Calculated properties

Au6BSn2 (space group Fm-3m), on the lattice of Ni6BSn2 / DFT-r2SCAN / mean distance to the nearest neighbour: 2.119 Å / mean distance from the Au site to its first shell of neighbours: 1.962 Å
LaAu2ZnAl (space group I-4m2) / DFT-HSE06 (remark: doubtful: it includes the strain energy of another functional's geometry) / formation energy: -0.68 eV per atom
VS (space group P-6m2) / DFT-PBEsol / bulk modulus: 187 GPa
BGa2As2Sb (space group #156) / DFT-HSE06 / calculated band gap: 1.47 eV
MgCdPb2N4 (space group I-4) / SevenNet-l3i5 (machine-learned potential) / formation energy: 0.37 eV per atom
Cd2Hg2Se3S (space group C2) / DFT-PBEsol / formation energy: -0.39 eV per atom
aluminum arsenate (space group #63) / DFT (LDA) (remark: doubtful) / hole mass (harmonic mean over directions): 2.724 m_e
Cu10InSn (space group #12), (010)-plane biaxial strain: -0.8% / DFT-PBEsol / calculated band gap: 0.00 eV
GeTiO4 (space group #9), (100)-plane biaxial strain: -1% / GW (G0W0 from r2SCAN) / calculated smallest direct gap: 7.115 eV
IrNiPb4 (space group #123) / AM05 / density of states within about 0.2 eV of the Fermi level: 0.461 states/eV per atom
GeSb3 (space group #166) / DFT-r2SCAN / lattice constant a: 8.311 Å / lattice constant c: 11.61 Å / density: 6.282 g/cm³ / mean distance to the nearest neighbour: 2.745 Å
AgZnInSeS2 (space group #1) / SevenNet-0+D3(BJ) (machine-learned potential) / volume: 23.6 Å³ per atom
ZrV2O4 (space group #74) / DFT-PBEsol / longitudinal speed of sound in a polycrystal: 7.197 km/s / transverse speed of sound in a polycrystal: 3.297 km/s / elastic Debye temperature: 512.9 K
Li2InYSe4 (space group #10) / DD-PBE0 / calculated band gap: 1.48 eV
HgCd2S2Se (space group #160) / MVS / hole mass (harmonic mean over directions): 0.368 m_e
ordered In0.5Al0.5N (space group #160), (10-10)-plane biaxial strain: -0.8% / PBEsol+D3 / volume: 12.7 Å³ per atom